Calculated properties

monoclinic Ag2Al [Cm, No. 8] was studied in HSE, where its density of states N(E) averaged over approximately E_F ± 0.2 eV equals 0.223 states/eV per atom.

Within WC, triclinic TlTeS [P1, No. 1] is found to have a hole effective mass (harmonic mean over directions) of 0.150 m₀.

tetragonal SrCu2O2 [I41/amd, No. 141] (uniaxially strained by -1.6% along [110]) was studied in r2SCAN+D4 (remark: doubtful: the differences between the cells may be largely numerical noise or rounding), where its relative permittivity ε_r (electronic contribution, averaged over directions) equals 5.623.

orthorhombic KInS [Pnma, No. 62] was studied in vdW-DF-cx, where its density of states N(E) averaged over approximately E_F ± 0.4 eV equals 0.225 states/eV per atom.